Simulation summary

Sn₄SeS₃Te₄ (#8)
functional: vdW-DF3-opt2
remark: doubtful: it includes the strain energy of another functional's geometry
SnSTe–SnSeTe mixing energy (P21/m endmembers as reference): 0.468 meV/atom

Sn₂SeSTe₂ (#6)
functional: vdW-DF3-opt2
remark: doubtful: it includes the strain energy of another functional's geometry
SnSTe–SnSeTe mixing energy (P21/m endmembers as reference): 0.980 meV/atom